* Ni3CoSi8 (space group #166), -1% uniaxial deformation along [100]: GFN1-xTB (tight binding) energy relative to the unstrained cell 0.302 meV/atom, uniaxial stress, positive in tension -0.720 GPa
* Ge4Si3 (space group #160), -1.2% (0001) biaxial strain: DFT (PBE) energy relative to the unstrained cell 3.645 meV/atom, mean in-plane stress, positive in tension -2.230 GPa
* CdNaSb (space group #62), +1.6% (001) biaxial strain: MACE-MPA-0 (machine-learned potential) energy relative to the unstrained cell 1.963 meV/atom, mean in-plane stress, positive in tension 0.692 GPa
* Zn3Pb2P2O2 (space group #139), -3.6% uniaxial deformation along [100]: PBE+D3(BJ) energy relative to the unstrained cell 8.576 meV/atom, uniaxial stress, positive in tension -4.723 GPa
* Co4GeSi3 (space group R3), +0.5% uniaxial strain along [0001]: GFN1-xTB (tight binding) energy relative to the unstrained cell 0.126 meV/atom, uniaxial stress, positive in tension 0.767 GPa
* HfSiSe (space group #129), +1% (001) biaxial strain: PET-OMat-S (machine-learned potential) energy relative to the unstrained cell 1.201 meV/atom, mean in-plane stress, positive in tension 1.306 GPa
* YIn3Sc4N8 (space group #6), +0.8% (001) biaxial strain: DFT (PBEsol) energy relative to the unstrained cell 1.893 meV/atom, mean in-plane stress, positive in tension 3.311 GPa
* zinc-blende GaSb (space group F-43m), +3% uniaxial strain along [111]: TPSS energy relative to the unstrained cell 6.772 meV/atom, uniaxial stress, positive in tension 2.573 GPa
* Ta2NbSi6 (space group C222), +2.4% uniaxial strain along [010], other dimensions held: PET-MAD-S 1.6 (machine-learned potential) energy relative to the unstrained cell 7.900 meV/atom, uniaxial stress, positive in tension 7.211 GPa
* Nb2CaO6 (space group #136), -1.2% (001) biaxial strain: PET-OMAD-S (machine-learned potential) energy relative to the unstrained cell 3.392 meV/atom, mean in-plane stress, positive in tension -3.690 GPa
* AlInSb2 (space group #115), +1.5% (001) biaxial strain: DFT (PBEsol) energy relative to the unstrained cell 2.913 meV/atom, mean in-plane stress, positive in tension 0.969 GPa
* GeSi3O8 (space group P3), -1.6% uniaxial strain along [0001]: MACE-MPA-0 (machine-learned potential) energy relative to the unstrained cell 2.568 meV/atom, uniaxial stress, positive in tension -3.040 GPa
* Nb2Ti2CN3 (space group #47), -1% uniaxial deformation along [010]: PET-OMAD-S (machine-learned potential) energy relative to the unstrained cell 1.848 meV/atom, uniaxial stress, positive in tension -5.928 GPa
* In3P2As (space group #8), (001)-plane biaxial strain: -3%, cell clamped out of plane: GFN1-xTB (tight binding) energy relative to the unstrained cell 23.14 meV/atom, mean in-plane stress, positive in tension -4.817 GPa
* Al2AsSb (space group #160), under +1.2% shear between [0001] and [1-100]: DFT (PBE) energy relative to the unstrained cell 0.352 meV/atom, shear stress 0.350 GPa
* m-ZrLi2O3, +1.5% (001) biaxial strain: MACE-MPA-0+D3(BJ) (machine-learned potential) energy relative to the unstrained cell 3.217 meV/atom, mean in-plane stress, positive in tension 3.313 GPa
* In3ScO6 (space group #146), +3% (0001) biaxial strain: PET-OMat-S (machine-learned potential) energy relative to the unstrained cell 20.75 meV/atom, mean in-plane stress, positive in tension 8.425 GPa
* In2SeS (space group #160), -1.5% uniaxial deformation along [0001]: PBE+D3(BJ) energy relative to the unstrained cell 0.646 meV/atom, uniaxial stress, positive in tension -0.495 GPa
* AlNiZr (space group #189), (0001)-plane biaxial strain: -4.5%, cell clamped out of plane: DFT (PBEsol) (remark: doubtful) energy relative to the unstrained cell 66.15 meV/atom
* Sc3AlO6 (space group #146), +3% strain along the [0001] axis, no transverse cell relaxation: rigid-ion Morse (force field) energy relative to the unstrained cell 9.762 meV/atom, uniaxial stress, positive in tension 9.417 GPa
* Zn4MgO5 (space group #166), -0.5% (0001) biaxial strain: DFT (PBEsol) energy relative to the unstrained cell 0.604 meV/atom, mean in-plane stress, positive in tension -1.721 GPa
* InAs, (001)-plane biaxial strain: -3%, cell clamped out of plane: PBE+D3(BJ) energy relative to the unstrained cell 20.47 meV/atom, mean in-plane stress, positive in tension -4.098 GPa
* GeBiSbTe4 (space group #12), -0.8% (001) biaxial strain: DFT (PBEsol) energy relative to the unstrained cell 1.014 meV/atom, mean in-plane stress, positive in tension -0.580 GPa
* AlGaIn2N4 (space group #6), +1% uniaxial deformation along [001]: GFN1-xTB (tight binding) energy relative to the unstrained cell 0.464 meV/atom, uniaxial stress, positive in tension 1.001 GPa